Simulation summary

Nb2MoAl3N6 [P3m1, trigonal] by PBEsol -> mean density of states in a window of roughly ±0.4 eV centred on E_F 0.506 states/eV per atom
AuCu2GeTe4 [I-42m, tetragonal] by HISS -> mean density of states in a window of roughly ±0.4 eV centred on E_F 0.373 states/eV per atom
alpha-Sr2VO4 [I4/mmm], Ce substituting for Sr, 1 in 10 by r2SCAN -> mean density of states in a window of roughly ±0.4 eV centred on E_F 0.273 states/eV per atom, spin polarization near the Fermi level 96.43 %, net spin magnetisation per cell 7 Bohr magnetons, highest spin magnetic moment among all atomic sites 1.322 Bohr magnetons
Ca3PtGa3Sn2 [P31m, trigonal], neutral Sn monovacancy, 27-atom cell by PBEsol -> mean density of states in a window of roughly ±0.4 eV centred on E_F 0.363 states/eV per atom